First-principles data

Compound; Space group; Case; Method; Result
Ga2SbAs; Pna21, #33; (010) surface plane; learned potential, on a structure that it relaxed and DFT didn't; "O adsorption energy from a machine-learned potential (geometry optimized with that potential, not DFT) 0.89 eV; S adsorption energy from a machine-learned potential (geometry optimized with that potential, not DFT) -0.30 eV; E_ads(O) − E_ads(S) from an MLIP (MLIP-relaxed structure, no DFT relaxation) 1.19 eV"
Fe4Pd5B; P1; (001) surface; learned potential, on a structure that it relaxed and DFT didn't; O adsorption energy from a machine-learned potential (geometry optimized with that potential, not DFT) 0.61 eV
Mo2FeNiCa4O12; P-1, #2; (011) surface plane; learned potential, on a structure that it relaxed and DFT didn't; "O adsorption energy from a machine-learned potential (geometry optimized with that potential, not DFT) 0.91 eV; CO adsorption energy E_ads by machine-learned force field (MLFF-optimised geometry, not re-optimised with DFT) -1.42 eV; MLIP-predicted ΔE_O* − ΔE_CO* on a structure relaxed with the MLIP only 2.33 eV"
GaAg4Pt4; C2/m, #12; (001) surface plane; learned potential, on a structure that it relaxed and DFT didn't; O adsorption energy from a machine-learned potential (geometry optimized with that potential, not DFT) 1.87 eV
Ta2Pb3S4; R-3m, #166; (0001) surface plane; learned potential, on a structure that it relaxed and DFT didn't; "O adsorption energy from a machine-learned potential (geometry optimized with that potential, not DFT) 1.63 eV; H2O adsorption energy E_ads by machine-learned force field (MLFF-optimised geometry, not re-optimised with DFT) -0.13 eV; MLIP-predicted ΔE_O* − ΔE_H2O* on a structure relaxed with the MLIP only 1.77 eV"
Y2Ge5; Pmmn; (110) surface, slab: large; learned potential, on a structure that it relaxed and DFT didn't; O adsorption energy from a machine-learned potential (geometry optimized with that potential, not DFT) -1.11 eV
CaMg3Rh7P6; R-3m; (40-41) surface; learned potential, on a structure that it relaxed and DFT didn't; O adsorption energy from a machine-learned potential (geometry optimized with that potential, not DFT) -0.32 eV
AuCu4Y; F-43m, #216; (111) surface plane; learned potential, on a structure that it relaxed and DFT didn't; "O adsorption energy from a machine-learned potential (geometry optimized with that potential, not DFT) -0.72 eV; CO adsorption energy E_ads by machine-learned force field (MLFF-optimised geometry, not re-optimised with DFT) -0.94 eV; MLIP-predicted ΔE_O* − ΔE_CO* on a structure relaxed with the MLIP only 0.22 eV"
W3TiKSi8N16; P-6m2, #187; (0001) surface plane; learned potential, on a structure that it relaxed and DFT didn't; O adsorption energy from a machine-learned potential (geometry optimized with that potential, not DFT) 1.16 eV
Fe2Pt3Al; P21/m; (001) surface, slab: large; learned potential, on a structure that it relaxed and DFT didn't; O adsorption energy from a machine-learned potential (geometry optimized with that potential, not DFT) -0.33 eV
InIrCa4; P-1, #2; (01-1) surface plane; learned potential, on a structure that it relaxed and DFT didn't; "O adsorption energy from a machine-learned potential (geometry optimized with that potential, not DFT) -1.98 eV; OH adsorption energy E_ads by machine-learned force field (MLFF-optimised geometry, not re-optimised with DFT) -2.41 eV; MLIP-predicted ΔE_O* − ΔE_OH* on a structure relaxed with the MLIP only 0.42 eV"
Rh4SnBi4Sb3; P1; (100) surface; learned potential, on a structure that it relaxed and DFT didn't; "O adsorption energy from a machine-learned potential (geometry optimized with that potential, not DFT) 1.02 eV; OH adsorption energy E_ads by machine-learned force field (MLFF-optimised geometry, not re-optimised with DFT) 0.14 eV; MLIP-predicted ΔE_O* − ΔE_OH* on a structure relaxed with the MLIP only 0.88 eV"
W7N8; Cmmm, #65; (010) surface plane, slab: large; learned potential, on a structure that it relaxed and DFT didn't; O adsorption energy from a machine-learned potential (geometry optimized with that potential, not DFT) 0.30 eV
MoTa3CsSi8N16; Pmm2, #25; (010) surface plane; learned potential, on a structure that it relaxed and DFT didn't; O adsorption energy from a machine-learned potential (geometry optimized with that potential, not DFT) 3.40 eV
ScLuAs2; R-3m, #166; (10-17) surface plane, slab: large; learned potential, on a structure that it relaxed and DFT didn't; O adsorption energy from a machine-learned potential (geometry optimized with that potential, not DFT) -0.46 eV
Ni2Se3; Pbcn; (100) surface, slab: large; learned potential, on a structure that it relaxed and DFT didn't; "O adsorption energy from a machine-learned potential (geometry optimized with that potential, not DFT) 2.22 eV; OOH adsorption energy E_ads by machine-learned force field (MLFF-optimised geometry, not re-optimised with DFT) 4.55 eV; MLIP-predicted ΔE_O* − ΔE_OOH* on a structure relaxed with the MLIP only -2.33 eV"
RhAs; Pnma, #62; (011) surface plane; learned potential, on a structure that it relaxed and DFT didn't; "O adsorption energy from a machine-learned potential (geometry optimized with that potential, not DFT) 1.66 eV; OH adsorption energy E_ads by machine-learned force field (MLFF-optimised geometry, not re-optimised with DFT) 0.47 eV; MLIP-predicted ΔE_O* − ΔE_OH* on a structure relaxed with the MLIP only 1.19 eV"
L11 AgPt; R-3m, #166; (0001) surface plane; learned potential, on a structure that it relaxed and DFT didn't; "O adsorption energy from a machine-learned potential (geometry optimized with that potential, not DFT) 1.49 eV; OH adsorption energy E_ads by machine-learned force field (MLFF-optimised geometry, not re-optimised with DFT) 0.77 eV; MLIP-predicted ΔE_O* − ΔE_OH* on a structure relaxed with the MLIP only 0.73 eV"
W7Ti2CsSi18N36; P-6m2, #187; (0001) surface plane, slab: large; learned potential, on a structure that it relaxed and DFT didn't; O adsorption energy from a machine-learned potential (geometry optimized with that potential, not DFT) 1.59 eV
Pt2Mn9B8; Immm, #71; (010) surface plane; learned potential, on a structure that it relaxed and DFT didn't; "O adsorption energy from a machine-learned potential (geometry optimized with that potential, not DFT) -0.61 eV; OH adsorption energy E_ads by machine-learned force field (MLFF-optimised geometry, not re-optimised with DFT) -0.49 eV; MLIP-predicted ΔE_O* − ΔE_OH* on a structure relaxed with the MLIP only -0.11 eV"
In3AgPdRh4Mn3; P21, #4; (001) surface plane, slab: large; learned potential, on a structure that it relaxed and DFT didn't; "O adsorption energy from a machine-learned potential (geometry optimized with that potential, not DFT) 0.60 eV; CO adsorption energy E_ads by machine-learned force field (MLFF-optimised geometry, not re-optimised with DFT) -0.81 eV; MLIP-predicted ΔE_O* − ΔE_CO* on a structure relaxed with the MLIP only 1.41 eV"
Pt6Co5Si; P-3m1, #164; (0001) surface plane, slab: large; learned potential, on a structure that it relaxed and DFT didn't; O adsorption energy from a machine-learned potential (geometry optimized with that potential, not DFT) 1.63 eV
TaTiS; P4/nmm, #129; (001) surface plane, slab: large; learned potential, on a structure that it relaxed and DFT didn't; O adsorption energy from a machine-learned potential (geometry optimized with that potential, not DFT) 1.48 eV
PtGe2; Fm-3m, #225; (111) surface plane, slab: large; learned potential, on a structure that it relaxed and DFT didn't; "O adsorption energy from a machine-learned potential (geometry optimized with that potential, not DFT) 1.34 eV; OH adsorption energy E_ads by machine-learned force field (MLFF-optimised geometry, not re-optimised with DFT) 0.04 eV; MLIP-predicted ΔE_O* − ΔE_OH* on a structure relaxed with the MLIP only 1.30 eV"
TiV5W3Ag; P4/nmm; (110) surface, slab: large; learned potential, on a structure that it relaxed and DFT didn't; O adsorption energy from a machine-learned potential (geometry optimized with that potential, not DFT) -2.27 eV